Relaxed structures from a DFT study of vanadium (V, which isn't a vacancy) on C's site in SiC (P63mc)

They can include metastable forms and reference structures, such as a clean host or a free molecule. Learned potentials proposed many of the starting structures, and made any amorphous part.

A periodic cell (C91Si92V, charge -1), relaxed in r2SCAN with forces of up to 0.24 eV/Å left:
184
Lattice="1.5389 7.9964 10.0772 10.7724 7.9964 0 -9.2335 10.6619 0" pbc="T T T"
Si -1.545 2.655 0.007
Si -0.009 5.323 0.003
Si 3.074 5.319 0.007
Si 1.535 7.991 0.002
Si 4.607 7.995 0.003
Si -3.077 10.664 0.002
Si 0 10.666 -0.001
Si 3.08 10.665 0.003
Si -4.631 13.326 0.008
Si -1.544 13.33 0.001
Si 1.54 13.334 0.001
Si 4.621 13.335 0.003
Si 3.076 16.012 0.003
V -8.321 11.051 1.442
C 1.54 2.66 1.891
C -0.005 5.332 1.888
C 3.082 5.324 1.889
C -4.612 8.003 1.886
C -1.536 8.001 1.883
C 1.545 7.995 1.885
C 4.638 7.992 1.887
C 7.753 8.022 1.862
C -6.128 10.645 1.902
C -3.069 10.668 1.888
C 0.003 10.666 1.884
C 3.08 10.659 1.887
C 6.148 10.661 1.885
C 9.169 10.738 1.898
C -4.623 13.322 1.893
C -1.53 13.346 1.885
C 1.546 13.325 1.887
C 4.63 13.306 1.888
C 7.679 13.355 1.881
C 3.122 15.928 1.901
C -3.057 16.002 1.881
C 0.055 16.032 1.87
Si 0.289 17.935 2.383
Si 1.535 4.421 2.514
Si -1.566 4.479 2.521
Si -3.082 7.12 2.509
Si 0.004 7.108 2.509
Si 3.092 7.104 2.51
Si 6.215 7.12 2.502
Si -4.615 9.78 2.524
Si -1.536 9.778 2.511
Si 1.541 9.774 2.509
Si 4.619 9.77 2.513
Si 7.69 9.783 2.51
Si 0.003 12.448 2.507
Si 3.082 12.435 2.517
Si 6.161 12.431 2.515
Si -3.073 12.45 2.516
Si -4.603 15.105 2.512
Si -1.496 15.146 2.505
Si 1.554 15.104 2.517
Si 4.645 15.069 2.523
Si 10.669 9.884 2.634
Si -6.171 12.426 2.558
Si 3.23 17.584 2.793
C 1.546 4.453 4.409
C -0.001 7.109 4.397
C 3.089 7.111 4.4
C -4.593 9.777 4.424
C -1.533 9.777 4.401
C 1.541 9.778 4.398
C 4.619 9.773 4.408
C 7.699 9.781 4.412
C -6.158 12.432 4.443
C -3.069 12.449 4.412
C 3.081 12.438 4.411
C 6.157 12.432 4.412
C 0.004 12.451 4.396
C 9.222 12.454 4.414
C -4.601 15.107 4.405
C -1.514 15.124 4.401
C 1.56 15.107 4.419
C 4.631 15.087 4.424
C 7.687 15.105 4.399
C -3.05 17.776 4.399
C 0.058 17.801 4.374
C 1.526 20.494 4.506
C 3.15 17.713 4.605
Si -0.005 5.331 5.021
Si -1.548 7.992 5.006
Si 1.54 7.997 5.008
Si 4.635 7.994 5.02
Si -3.062 10.671 5.036
Si 0.003 10.678 5.009
Si 3.079 10.661 5.029
Si 6.16 10.657 5.035
Si -4.611 13.333 5.04
Si -1.529 13.347 5.026
Si 1.542 13.331 5.035
Si 4.622 13.315 5.044
Si 7.687 13.333 5.037
Si -6.142 15.994 5.017
Si -3.057 16.001 5.023
Si 0.027 16.031 5.01
Si 6.16 15.994 5.039
Si -1.494 18.658 5.007
Si 1.567 18.675 5.042
Si 9.216 10.686 5.074
Si 3.102 15.945 5.115
Si 4.658 18.656 5.101
Si 3.08 21.344 5.063
C 1.52 7.994 6.89
C -3.074 10.669 6.926
C -0.008 10.685 6.882
C 3.069 10.659 6.916
C 6.15 10.662 6.924
C -4.609 13.335 6.93
C -1.536 13.34 6.917
C 1.538 13.324 6.926
C 4.613 13.318 6.934
C 7.683 13.327 6.926
C 10.759 13.32 6.902
C -6.143 15.99 6.9
C -3.07 16.001 6.915
C 0.01 16.003 6.914
C 6.146 15.992 6.926
C 9.201 15.982 6.876
C -4.617 18.656 6.909
C -1.53 18.662 6.913
C 1.549 18.666 6.943
C 3.088 21.334 6.947
C 3.081 15.964 6.981
C 4.636 18.667 6.972
C -0.018 21.333 6.953
Si -0.057 8.908 7.455
Si 3.071 8.88 7.537
Si 1.529 11.546 7.548
Si 9.226 14.216 7.542
Si -7.697 16.858 7.496
Si -4.613 16.882 7.542
Si -1.529 16.888 7.546
Si 7.683 16.884 7.548
Si -3.075 19.546 7.545
Si 4.609 11.539 7.563
Si -1.538 11.563 7.554
Si 7.681 11.552 7.571
Si -3.071 14.228 7.553
Si 0.003 14.226 7.55
Si 3.074 14.195 7.584
Si 6.148 14.215 7.562
Si 1.541 16.886 7.566
Si 4.617 16.879 7.578
Si 0.003 19.548 7.56
Si 3.083 19.554 7.572
Si 6.167 19.559 7.575
Si 1.534 22.212 7.56
Si 4.624 22.219 7.564
C 10.622 16.939 9.293
C 3.07 8.876 9.402
C 1.518 11.546 9.444
C -1.544 11.562 9.449
C -3.077 14.224 9.448
C -0.001 14.221 9.448
C 9.229 14.22 9.44
C -4.613 16.873 9.439
C -1.538 16.887 9.445
C 7.663 16.886 9.44
C -3.077 19.55 9.445
C 3.062 24.838 9.368
C 4.603 11.539 9.455
C 3.073 14.201 9.469
C 6.148 14.214 9.454
C 1.537 16.883 9.458
C 4.609 16.881 9.465
C -0.003 19.548 9.454
C 3.08 19.552 9.461
C 6.157 19.557 9.46
C -1.551 22.213 9.461
C 1.533 22.209 9.45
C 4.619 22.225 9.46
Si 1.324 8 9.758
Si 3.04 10.656 10.075
Si -1.542 13.333 10.072
Si 7.693 13.33 10.075
Si -3.074 15.996 10.075
Si -0.002 15.996 10.074
Si 9.198 16.006 10.06
Si -4.598 18.638 10.051
Si 7.693 18.663 10.075
Si 1.54 23.986 10.071

A periodic cell (C91Si92V, charge -2, atomic moments summing to 0.6 μB), relaxed in r2SCAN:
184
Lattice="1.5389 7.9964 10.0772 10.7724 7.9964 0 -9.2335 10.6619 0" pbc="T T T"
Si -1.522 2.639 0.013
Si 1.488 2.665 0.005
Si -0.007 5.328 0.002
Si 3.072 5.318 0.007
Si -3.086 10.664 0.002
Si -4.639 13.319 0.008
Si -1.547 13.332 -0.001
Si 4.623 13.332 0
Si 3.067 16.023 0.014
V -8.273 11.183 1.462
C 1.537 2.704 1.904
C -0.005 5.348 1.886
C 3.089 5.338 1.887
C -4.612 8.002 1.885
C -1.536 8.009 1.879
C 1.552 8.002 1.881
C 4.65 7.999 1.881
C 7.774 8.028 1.855
C -6.122 10.643 1.905
C -3.069 10.671 1.888
C 0.005 10.668 1.882
C 3.086 10.66 1.883
C 6.156 10.661 1.88
C 9.161 10.761 1.9
C -4.629 13.324 1.892
C 1.546 13.317 1.883
C 4.642 13.298 1.885
C -1.53 13.351 1.885
C 7.681 13.365 1.877
C 3.13 15.888 1.904
C -3.052 16.007 1.878
C 0.071 16.04 1.862
Si 0.355 17.971 2.356
Si 1.539 4.436 2.511
Si -1.567 4.493 2.517
Si -3.082 7.126 2.504
Si 0.005 7.118 2.502
Si 3.103 7.112 2.504
Si 6.233 7.127 2.496
Si -4.623 9.783 2.518
Si -1.536 9.784 2.506
Si 1.546 9.779 2.504
Si 4.628 9.774 2.508
Si 7.699 9.788 2.507
Si 0.003 12.449 2.504
Si 3.089 12.437 2.511
Si 6.171 12.43 2.51
Si -3.077 12.453 2.512
Si -4.602 15.109 2.508
Si 1.559 15.096 2.51
Si 4.65 15.06 2.524
Si -1.484 15.159 2.497
Si -6.188 12.429 2.566
Si 10.66 9.944 2.662
Si 3.196 17.577 2.707
C 1.55 4.467 4.408
C 0.003 7.117 4.388
C 3.096 7.118 4.394
C -4.591 9.778 4.42
C -1.53 9.78 4.398
C 1.546 9.78 4.393
C 4.625 9.777 4.404
C 7.704 9.786 4.41
C -6.16 12.439 4.447
C 3.085 12.44 4.407
C 6.163 12.435 4.409
C -3.069 12.451 4.41
C 0.007 12.451 4.396
C 9.223 12.461 4.41
C -4.598 15.11 4.401
C -1.509 15.129 4.396
C 1.562 15.107 4.414
C 4.637 15.088 4.424
C 7.691 15.109 4.396
C -3.043 17.782 4.393
C 0.069 17.811 4.365
C 1.523 20.515 4.527
C 3.144 17.718 4.552
Si -0.004 5.338 5.014
Si -1.543 7.996 5.004
Si 1.546 7.999 5.005
Si 4.64 7.998 5.019
Si -3.063 10.671 5.032
Si 0.007 10.676 5.009
Si 3.083 10.663 5.028
Si 6.165 10.659 5.033
Si -4.612 13.334 5.038
Si -1.526 13.349 5.022
Si 1.546 13.335 5.03
Si 4.626 13.317 5.041
Si 7.691 13.338 5.034
Si -6.138 16.001 5.013
Si -3.054 16.006 5.017
Si 0.033 16.041 5.001
Si 6.163 15.998 5.037
Si -1.485 18.663 5.002
Si 1.577 18.684 5.031
Si 9.216 10.698 5.082
Si 3.105 15.959 5.096
Si 4.649 18.652 5.079
Si 3.08 21.357 5.066
C 1.527 7.991 6.88
C -3.069 10.669 6.922
C -0.001 10.68 6.883
C 3.071 10.659 6.911
C 6.15 10.661 6.922
C -4.607 13.335 6.928
C -1.531 13.339 6.914
C 1.541 13.327 6.92
C 4.614 13.317 6.932
C 7.684 13.329 6.924
C 10.755 13.321 6.889
C -6.137 15.989 6.893
C -3.066 16 6.91
C 0.011 16.008 6.909
C 6.152 15.993 6.925
C 9.212 15.984 6.875
C -4.613 18.655 6.905
C -1.528 18.665 6.911
C 1.552 18.671 6.941
C 3.09 21.339 6.949
C 3.081 15.971 6.969
C 4.635 18.667 6.959
C -0.023 21.338 6.959
Si -0.038 8.899 7.47
Si 3.072 8.877 7.542
Si 1.533 11.547 7.546
Si 0.006 14.229 7.545
Si 9.229 14.217 7.539
Si -7.698 16.851 7.484
Si -4.612 16.881 7.542
Si -1.53 16.891 7.544
Si 7.693 16.884 7.545
Si -3.077 19.545 7.55
Si 4.609 11.536 7.564
Si -1.531 11.559 7.553
Si 7.677 11.554 7.574
Si -3.069 14.226 7.55
Si 3.077 14.201 7.576
Si 6.149 14.215 7.56
Si 1.543 16.89 7.56
Si 4.619 16.882 7.568
Si 0.002 19.552 7.561
Si 3.086 19.557 7.567
Si 6.169 19.556 7.567
Si 1.533 22.216 7.558
Si 4.627 22.222 7.568
C 10.669 16.912 9.312
C 3.055 24.803 9.335
C 3.071 8.875 9.393
C -1.53 11.556 9.447
C 1.518 11.558 9.437
C -3.074 14.22 9.444
C 0 14.225 9.443
C 9.231 14.218 9.435
C -4.615 16.865 9.434
C -1.541 16.886 9.444
C 7.676 16.885 9.435
C -3.087 19.545 9.448
C 1.53 22.203 9.447
C 4.6 11.537 9.454
C 3.075 14.206 9.463
C 6.149 14.214 9.452
C 1.539 16.886 9.455
C 4.616 16.881 9.459
C -0.006 19.548 9.456
C 3.083 19.551 9.459
C 6.164 19.552 9.454
C -1.558 22.213 9.463
C 4.625 22.223 9.459
Si 1.376 7.937 9.812
Si -1.538 13.331 10.069
Si 7.697 13.332 10.073
Si -3.078 15.994 10.075
Si -0.003 15.999 10.071
Si 3.077 15.99 10.074
Si 6.156 15.993 10.075
Si 9.22 16.006 10.056
Si -4.622 18.624 10.066
Si 1.538 18.665 10.074
Si 4.623 18.662 10.075
Si 7.704 18.661 10.07
Si 3.082 21.332 10.074
Si 1.544 23.98 10.063

A periodic cell (C91Si92V, atomic moments summing to 2.1 μB), relaxed in r2SCAN with forces of up to 0.12 eV/Å left:
184
Lattice="1.5389 7.9964 10.0772 10.7724 7.9964 0 -9.2335 10.6619 0" pbc="T T T"
Si -0.01 5.336 -0.001
Si 3.078 5.331 0.002
Si 1.538 7.994 -0.001
Si 4.615 7.996 -0.001
Si -3.079 10.66 -0.001
Si 3.081 10.66 0
Si -4.627 13.323 0.003
Si -1.545 13.323 -0.001
Si 4.622 13.325 -0.001
Si 3.074 15.994 0.002
V -8.206 11.257 1.463
C 1.531 2.689 1.901
C -0.006 5.343 1.886
C 3.087 5.333 1.886
C -4.615 8.002 1.885
C -1.537 8.003 1.882
C 1.55 7.998 1.884
C 4.647 7.996 1.885
C 7.767 8.025 1.861
C -6.143 10.651 1.902
C -3.075 10.672 1.886
C -0.001 10.662 1.883
C 3.08 10.656 1.885
C 6.148 10.659 1.881
C 9.156 10.755 1.891
C -4.615 13.333 1.89
C -1.526 13.348 1.885
C 1.542 13.31 1.883
C 4.633 13.296 1.886
C 7.676 13.36 1.879
C 3.122 15.88 1.896
C -3.052 16.006 1.879
C 0.066 16.036 1.865
Si 0.253 17.913 2.399
Si -1.571 4.499 2.52
Si 1.538 4.455 2.52
Si -3.081 7.124 2.511
Si 0.006 7.118 2.51
Si 3.097 7.112 2.511
Si 6.216 7.12 2.506
Si -4.612 9.775 2.524
Si -1.538 9.778 2.512
Si 1.541 9.775 2.51
Si 4.619 9.771 2.514
Si 7.682 9.79 2.513
Si 0.002 12.439 2.51
Si 3.084 12.428 2.517
Si 6.162 12.429 2.515
Si -3.067 12.452 2.518
Si -4.598 15.117 2.514
Si -1.496 15.146 2.506
Si 1.553 15.078 2.515
Si 4.652 15.052 2.526
Si -6.137 12.454 2.573
Si 10.623 9.969 2.688
Si 3.172 17.544 2.689
C 1.547 4.459 4.411
C 0.001 7.113 4.399
C 3.093 7.113 4.402
C -4.602 9.777 4.418
C -1.536 9.776 4.403
C 1.54 9.776 4.401
C 4.619 9.775 4.409
C 7.7 9.784 4.412
C -6.157 12.442 4.445
C -3.07 12.449 4.411
C 0.003 12.445 4.401
C 3.081 12.436 4.412
C 6.159 12.434 4.412
C 9.22 12.456 4.413
C -4.599 15.11 4.404
C -1.514 15.124 4.4
C 1.556 15.101 4.414
C 4.63 15.089 4.423
C 7.69 15.109 4.403
C -3.048 17.778 4.4
C 0.062 17.804 4.362
C 3.125 17.725 4.527
C 1.522 20.5 4.525
Si -0.007 5.336 5.021
Si -1.544 7.996 5.016
Si 1.544 7.998 5.013
Si 4.636 7.997 5.022
Si -3.066 10.67 5.034
Si 0.002 10.67 5.017
Si 3.078 10.659 5.03
Si 6.157 10.659 5.036
Si -4.605 13.337 5.044
Si -1.527 13.344 5.026
Si 1.542 13.326 5.034
Si 4.622 13.315 5.042
Si 7.685 13.337 5.038
Si -6.138 15.998 5.02
Si -3.056 16.002 5.025
Si 0.028 16.022 5.008
Si 6.16 15.994 5.039
Si -1.499 18.664 5.008
Si 1.563 18.673 5.049
Si 9.206 10.695 5.086
Si 3.095 15.954 5.091
Si 4.644 18.655 5.074
Si 3.086 21.355 5.072
C 1.529 7.988 6.899
C -3.075 10.666 6.922
C -0.004 10.673 6.896
C 3.072 10.659 6.92
C 6.151 10.661 6.925
C -4.609 13.332 6.929
C -1.535 13.336 6.916
C 1.54 13.326 6.922
C 4.615 13.32 6.931
C 7.685 13.328 6.926
C 10.757 13.317 6.898
C -6.141 15.986 6.9
C -3.07 15.998 6.915
C 0.01 16.004 6.909
C 6.151 15.993 6.925
C 9.215 15.985 6.893
C -4.614 18.656 6.914
C -1.527 18.66 6.91
C 1.549 18.665 6.938
C 3.087 21.332 6.948
C 3.082 15.973 6.961
C 4.629 18.662 6.951
C -0.019 21.334 6.956
Si -0.032 8.895 7.488
Si 3.072 8.878 7.535
Si 1.53 11.55 7.544
Si -1.538 11.558 7.549
Si 0.003 14.224 7.546
Si 9.227 14.215 7.543
Si -7.699 16.847 7.491
Si -4.613 16.879 7.542
Si -1.53 16.886 7.544
Si 7.69 16.883 7.548
Si -3.073 19.545 7.544
Si 4.612 11.544 7.556
Si 7.68 11.554 7.572
Si -3.071 14.223 7.552
Si 3.077 14.202 7.573
Si 6.151 14.217 7.559
Si 1.543 16.884 7.561
Si 4.619 16.88 7.57
Si 0.002 19.548 7.561
Si 3.085 19.551 7.569
Si 6.165 19.552 7.565
Si 1.534 22.211 7.561
Si 4.626 22.215 7.564
C 10.689 16.902 9.35
C 3.066 8.879 9.419
C -1.54 11.555 9.445
C 1.518 11.557 9.441
C -3.077 14.219 9.445
C -0.003 14.223 9.444
C 9.232 14.213 9.441
C -4.619 16.866 9.439
C -1.541 16.884 9.443
C 7.678 16.883 9.441
C -3.08 19.546 9.445
C 3.057 24.794 9.353
C 4.61 11.547 9.453
C 3.075 14.208 9.462
C 6.153 14.216 9.452
C 1.538 16.88 9.453
C 4.615 16.878 9.459
C -0.005 19.543 9.454
C 3.08 19.543 9.457
C 6.158 19.548 9.453
C -1.551 22.211 9.461
C 1.531 22.196 9.45
C 4.622 22.211 9.456
Si 12.15 15.899 9.84
Si 3.049 10.694 10.049
Si -4.602 18.623 10.047
Si -0.006 10.656 10.074
Si -1.542 13.333 10.069
Si 7.694 13.329 10.073
Si -3.075 15.99 10.073
Si -0.003 15.997 10.072
Si 9.212 15.999 10.056
Si 1.538 18.657 10.075
Si 7.694 18.659 10.071
Si 3.081 21.319 10.074
Si 1.536 23.966 10.06

A periodic cell (C91Si92V, charge +2, atomic moments summing to 0.7 μB), relaxed in r2SCAN:
184
Lattice="1.5389 7.9964 10.0772 10.7724 7.9964 0 -9.2335 10.6619 0" pbc="T T T"
Si -3.082 5.343 0.003
Si 0.011 5.348 0.002
Si 6.146 5.316 0
Si -1.54 7.993 0.005
Si 1.538 8 0
Si -3.074 10.656 0.005
Si 0 10.656 0.006
Si 3.075 10.659 0
Si -4.616 13.326 0.002
Si -1.542 13.318 0.005
Si 1.539 13.318 0.002
Si 4.619 13.317 0
Si -0.001 15.977 -0.001
V 9.58 8.691 1.358
C 1.588 2.723 1.893
C 0.003 5.334 1.891
C 3.093 5.351 1.885
C -4.636 7.997 1.886
C -1.548 7.994 1.892
C 1.54 7.997 1.888
C 4.628 8.004 1.885
C 7.682 8.009 1.886
C -6.201 10.684 1.871
C -3.1 10.653 1.891
C -0.01 10.654 1.893
C 3.072 10.659 1.887
C 6.137 10.678 1.887
C 9.219 10.671 1.889
C -4.609 13.328 1.888
C -1.549 13.3 1.891
C 1.536 13.313 1.889
C 4.603 13.34 1.887
C 7.69 13.323 1.89
C -0.026 15.92 1.895
C -3.073 15.989 1.888
C 3.031 16.016 1.87
Si -1.538 4.469 2.539
Si 1.563 4.487 2.527
Si -3.088 7.113 2.522
Si -0.004 7.117 2.519
Si 3.083 7.119 2.517
Si 6.142 7.091 2.537
Si -4.644 9.769 2.519
Si -1.552 9.768 2.523
Si 1.532 9.772 2.518
Si 4.604 9.778 2.523
Si -3.084 12.424 2.523
Si -0.005 12.425 2.525
Si 3.074 12.435 2.52
Si -6.138 12.457 2.527
Si 6.14 12.458 2.527
Si -4.615 15.105 2.519
Si -1.564 15.057 2.531
Si 1.528 15.073 2.527
Si 4.597 15.121 2.519
Si 3.017 17.802 2.487
Si 7.627 9.813 2.586
Si 10.905 9.921 2.686
Si -0.055 17.583 2.68
C 1.546 4.455 4.418
C -0.003 7.109 4.412
C 3.082 7.111 4.408
C -4.639 9.776 4.409
C -1.548 9.771 4.417
C 1.537 9.774 4.412
C 4.619 9.774 4.413
C 7.694 9.774 4.442
C -6.157 12.448 4.418
C -3.082 12.431 4.415
C -0.002 12.431 4.419
C 3.075 12.44 4.41
C 6.148 12.443 4.417
C 9.226 12.446 4.419
C -4.612 15.1 4.409
C -1.544 15.088 4.423
C 1.528 15.098 4.418
C 4.599 15.115 4.408
C 7.685 15.108 4.415
C -3.078 17.764 4.417
C 3.038 17.791 4.384
C -0.025 17.733 4.506
C 1.556 20.477 4.508
Si -0.001 5.334 5.031
Si -1.544 7.995 5.031
Si 1.54 7.997 5.021
Si 4.619 7.997 5.029
Si -3.091 10.657 5.032
Si -0.005 10.655 5.033
Si 3.076 10.667 5.025
Si -4.611 13.326 5.041
Si -1.544 13.312 5.042
Si 1.536 13.32 5.039
Si 4.606 13.335 5.036
Si 7.682 13.334 5.04
Si -6.14 15.996 5.028
Si -3.078 15.982 5.043
Si 3.059 15.999 5.03
Si 6.142 15.996 5.033
Si 4.601 18.668 5.03
Si 6.143 10.671 5.053
Si 9.224 10.684 5.075
Si -0.011 15.951 5.087
Si -1.559 18.653 5.072
Si 1.526 18.665 5.064
Si 3.108 21.353 5.086
C 1.553 7.987 6.918
C -3.082 10.656 6.921
C 0.003 10.658 6.932
C 3.083 10.671 6.91
C 6.153 10.663 6.935
C -4.612 13.322 6.927
C -1.538 13.32 6.929
C 1.539 13.326 6.927
C 4.615 13.333 6.924
C 7.691 13.327 6.926
C 10.767 13.318 6.913
C -6.137 15.982 6.908
C -3.074 15.986 6.928
C 3.071 16 6.919
C 6.15 15.993 6.92
C 9.234 15.988 6.929
C -4.599 18.651 6.908
C -1.54 18.655 6.945
C 1.535 18.658 6.94
C 4.607 18.657 6.919
C -0.007 21.324 6.948
C -0.003 15.976 6.956
C 3.089 21.331 6.955
Si 0.007 8.877 7.517
Si 3.112 8.895 7.499
Si -1.548 11.548 7.542
Si 1.549 11.554 7.543
Si 9.232 14.205 7.542
Si -7.683 16.846 7.498
Si -4.609 16.877 7.55
Si 7.685 16.88 7.54
Si 4.618 11.559 7.556
Si 7.689 11.553 7.567
Si -3.076 14.21 7.56
Si 0 14.202 7.572
Si 3.077 14.221 7.553
Si 6.153 14.218 7.554
Si -1.541 16.874 7.572
Si 1.536 16.878 7.569
Si 4.611 16.882 7.553
Si -3.074 19.548 7.562
Si -0.002 19.544 7.574
Si 3.078 19.546 7.567
Si 6.151 19.542 7.551
Si 1.538 22.209 7.567
Si 4.632 22.208 7.565
C 3.154 8.905 9.382
C -1.554 11.558 9.441
C 1.559 11.564 9.443
C 3.083 14.222 9.45
C 6.16 14.218 9.45
C 9.232 14.193 9.442
C -4.613 16.877 9.448
C 4.614 16.881 9.45
C 7.679 16.887 9.438
C 10.783 16.875 9.442
C 6.156 19.538 9.449
C 3.098 24.797 9.381
C 4.619 11.556 9.453
C -3.08 14.211 9.455
C 0.002 14.208 9.463
C -1.539 16.876 9.461
C 1.537 16.878 9.459
C -3.063 19.547 9.454
C 0.001 19.541 9.462
C 3.076 19.541 9.457
C -1.541 22.207 9.458
C 1.537 22.206 9.459
C 4.626 22.195 9.455
Si -7.513 18.549 9.839
Si 0.003 10.764 10.022
Si 9.148 15.94 10.024
Si 3.091 10.669 10.073
Si 4.62 13.335 10.075
Si -3.076 15.987 10.075
Si 6.142 15.99 10.074
Si -4.584 18.655 10.059
Si 7.687 18.66 10.076
Si 4.634 23.958 10.059

A periodic cell (C91Si92V, charge +3), relaxed in r2SCAN with forces of up to 0.10 eV/Å left:
184
Lattice="1.5389 7.9964 10.0772 10.7724 7.9964 0 -9.2335 10.6619 0" pbc="T T T"
Si -3.085 5.352 0.003
Si 0.009 5.353 0
Si -4.615 7.994 -0.001
Si -1.541 7.996 0.006
Si 1.535 7.999 0.003
Si -3.075 10.657 0.005
Si -0.003 10.657 0.007
Si 3.071 10.66 0.001
Si -4.617 13.326 0.003
Si -1.543 13.317 0.005
Si 1.538 13.318 0.003
Si 4.616 13.323 -0.001
V 9.507 8.727 1.37
C 1.596 2.72 1.889
C 0.009 5.333 1.888
C 3.095 5.351 1.885
C -4.631 7.995 1.888
C -1.546 7.994 1.894
C 1.542 7.997 1.891
C 4.632 8.005 1.886
C 7.706 8.004 1.884
C -6.19 10.682 1.876
C -3.096 10.655 1.893
C -0.01 10.653 1.894
C 3.07 10.659 1.888
C 6.128 10.683 1.884
C 9.233 10.652 1.884
C -4.606 13.329 1.89
C -1.546 13.3 1.892
C 1.537 13.311 1.891
C 4.602 13.338 1.887
C 7.694 13.318 1.891
C -0.02 15.913 1.891
C -3.07 15.986 1.885
C 3.038 16.009 1.875
Si -1.527 4.485 2.541
Si 1.567 4.488 2.53
Si -3.083 7.113 2.526
Si -0.002 7.119 2.522
Si 3.083 7.117 2.52
Si 6.131 7.076 2.54
Si -4.629 9.765 2.524
Si -1.55 9.769 2.526
Si 1.53 9.773 2.522
Si 4.595 9.778 2.527
Si -3.081 12.425 2.525
Si -0.004 12.422 2.528
Si 3.074 12.432 2.524
Si -6.129 12.456 2.532
Si 6.138 12.464 2.531
Si -4.616 15.104 2.523
Si -1.563 15.053 2.534
Si 1.534 15.066 2.533
Si 4.607 15.112 2.524
Si 3.089 17.762 2.523
Si 7.593 9.835 2.598
Si -0.052 17.558 2.678
Si 1.693 20.586 2.678
C 1.547 4.452 4.418
C -0.002 7.108 4.414
C 3.083 7.111 4.411
C -4.634 9.775 4.412
C -1.547 9.77 4.421
C 1.536 9.773 4.416
C 4.617 9.775 4.416
C 7.688 9.778 4.442
C -6.156 12.447 4.421
C -3.082 12.432 4.417
C -0.002 12.43 4.424
C 3.075 12.438 4.415
C 6.148 12.443 4.418
C 9.229 12.441 4.417
C -4.612 15.102 4.412
C -1.543 15.09 4.423
C 1.53 15.098 4.422
C 4.602 15.113 4.412
C 7.689 15.107 4.419
C -3.075 17.768 4.416
C 3.048 17.786 4.396
C -0.018 17.74 4.495
C 1.553 20.467 4.495
Si 0.004 5.335 5.035
Si -1.541 7.997 5.035
Si 1.541 7.996 5.022
Si 4.616 7.999 5.034
Si -3.088 10.659 5.035
Si -0.005 10.654 5.035
Si 3.074 10.665 5.029
Si -4.609 13.328 5.044
Si -1.543 13.313 5.043
Si 1.536 13.318 5.041
Si 4.606 13.334 5.038
Si 7.682 13.333 5.041
Si -6.141 15.997 5.033
Si -3.077 15.982 5.044
Si 3.063 15.99 5.039
Si 6.145 15.995 5.035
Si 4.611 18.67 5.039
Si 6.136 10.675 5.061
Si 9.224 10.683 5.075
Si -0.009 15.95 5.086
Si -1.559 18.654 5.074
Si 1.533 18.662 5.067
Si 3.109 21.352 5.085
C 1.554 7.988 6.92
C -3.084 10.66 6.924
C 0.002 10.659 6.942
C 3.081 10.669 6.916
C 6.152 10.664 6.938
C -4.614 13.325 6.929
C -1.539 13.324 6.929
C 1.539 13.329 6.928
C 4.614 13.332 6.925
C 7.69 13.326 6.925
C 10.768 13.321 6.919
C -6.14 15.985 6.915
C -3.074 15.988 6.928
C 3.072 15.999 6.924
C 6.149 15.993 6.921
C 9.235 15.991 6.94
C -4.602 18.652 6.914
C -1.54 18.656 6.943
C 1.535 18.658 6.939
C 4.607 18.657 6.923
C -0.006 21.324 6.944
C -0.003 15.98 6.954
C 3.085 21.329 6.952
Si 0.015 8.875 7.512
Si 3.107 8.893 7.508
Si -1.552 11.553 7.54
Si 1.55 11.559 7.541
Si 9.228 14.202 7.54
Si -7.684 16.853 7.508
Si 7.679 16.884 7.536
Si 4.617 11.559 7.559
Si 7.689 11.553 7.567
Si -3.078 14.212 7.561
Si -0.001 14.206 7.571
Si 3.078 14.22 7.556
Si 6.151 14.218 7.554
Si -4.609 16.877 7.553
Si -1.542 16.875 7.573
Si 1.536 16.878 7.572
Si 4.612 16.882 7.557
Si -3.075 19.548 7.564
Si -0.003 19.545 7.574
Si 3.077 19.546 7.569
Si 6.148 19.546 7.554
Si 1.538 22.209 7.567
Si 4.628 22.21 7.565
C 3.137 8.903 9.399
C -1.565 11.568 9.442
C 1.553 11.565 9.444
C 6.158 14.218 9.45
C 9.228 14.197 9.443
C 7.667 16.894 9.439
C 3.09 24.816 9.399
C 4.617 11.556 9.454
C -3.082 14.216 9.456
C 0 14.211 9.463
C 3.082 14.222 9.452
C -4.616 16.879 9.451
C -1.54 16.878 9.462
C 1.536 16.878 9.461
C 4.61 16.882 9.453
C 10.768 16.885 9.464
C -3.068 19.548 9.456
C -0.001 19.541 9.461
C 3.073 19.542 9.458
C 6.15 19.543 9.451
C -1.542 22.207 9.457
C 1.535 22.207 9.458
C 4.62 22.201 9.457
Si -7.535 18.565 9.879
Si -0.011 10.776 9.992
Si 9.131 15.947 9.991
Si 3.091 10.672 10.071
Si 4.619 13.334 10.075
Si 7.679 13.311 10.075
Si 6.134 15.989 10.075
Si -4.588 18.654 10.062
Si 7.676 18.668 10.072
Si 1.535 23.971 10.073
Si 4.633 23.964 10.062
